Simulation summary

At the r²SCAN on HSE06 geometries level, substitutional Mn on the Hf site (MnHf) in monoclinic HfO2 (charge +1, spin 2, about C1 symmetry, nucleus: Hf with 7 O at 2.04 to 2.22 Å, 3.1 Å from the atom with the most spin) (remark: hardly checked against measurements for such a metal; the ground state is unsure; the isotropic part lacks core polarization) shows an isotropic ¹⁷⁷Hf hyperfine coupling a of 6.28 MHz and an axial ¹⁷⁷Hf hyperfine coupling b (A∥ = a + 2b) of 0.39 MHz.